Computed values

When ReMoO6 (P4/mmm) is calculated with MS2, the DOS within ~0.2 eV of E_F is 0.159 states/eV per atom.

We ran DFT-LDA on B1 cadmium oxide and found that its DOS within ~0.2 eV of E_F is 0.220 states/eV per atom and its mean Fermi speed is 2.346 10⁵ m/s.

We ran LDA (VWN) on CoAgCu₂ intermetallic (Cmmm, #65) and found that its DOS within ~0.2 eV of E_F is 0.851 states/eV per atom, its mean Fermi speed is 3.010 10⁵ m/s, its spin polarisation of the electronic states near the Fermi level is -65.67 % and its maximum site-projected spin moment is 1.525 Bohr magnetons.

When aluminum bismuth iron oxide (AlBi₂FeO₆) (R3, #146) (at 20 GPa) is calculated with DFT (PBEsol), the DOS within ~0.2 eV of E_F is 0.441 states/eV per atom, the spin polarisation of the electronic states near the Fermi level is -99.96 % and the maximum site-projected spin moment is 0.844 Bohr magnetons.

We ran DFT (PBE) on Mn₃Sn intermetallic (P6₃/mmc, #194) (spins ferromagnetic) (remark: doubtful) and found that its DOS within ~0.2 eV of E_F is 0.892 states/eV per atom and its spin polarisation of the electronic states near the Fermi level is 15.05 %.

We ran DFT (PBE) on hcp Re (P63/mmc) (at 10 GPa) and found that its DOS within ~0.2 eV of E_F is 0.827 states/eV per atom and its mean Fermi speed is 5.697 10⁵ m/s.

We ran r2SCAN meta-GGA on cesium silver fluoride (CsAgF₃) (I4/mcm, #140) (-1.2% biaxial strain in the (100) plane) and found that its DOS within ~0.2 eV of E_F is 0.209 states/eV per atom, its strain energy E_s is 1.830 meV atom⁻¹ and its avg. in-plane stress (+ = tension) is -1.183 GPa.

We ran DFT (PBEsol) on CuZr intermetallic (Cmcm, #63) (+3% uniaxial strain along [001]) and found that its DOS within ~0.2 eV of E_F is 0.996 states/eV per atom, its mean Fermi speed is 2.290 10⁵ m/s, its strain energy E_s is 6.317 meV atom⁻¹ and its uniaxial normal stress (compression negative) is 4.055 GPa.

When CuPtSb (F-43m) is calculated with DFT (PBE), the DOS within ~0.2 eV of E_F is 0.487 states/eV per atom, the mean Fermi speed is 8.294 10⁵ m/s, the G_H is 5.55 GPa, the aggregate Young's modulus Y (VRH) is 16.38 GPa, the C11 is 119.0 GPa and the C12 is 114.4 GPa.

We ran rVV10 on ordered Zn₀.₂₅Cd₀.₇₅O (I4mm, #107) and found that its DOS within ~0.2 eV of E_F is 0.111 states/eV per atom.

When titanium vanadium molybdenum nitride (Ti₂VMoN₂) (Imm2, #44) (+2% uniaxial strain along [010]) is calculated with TPSS, the DOS within ~0.2 eV of E_F is 0.693 states/eV per atom.

When nickel copper germanide (NiCuGe₂) (Pnnm, #58) is calculated with DFT (PBE), the DOS within ~0.2 eV of E_F is 0.414 states/eV per atom.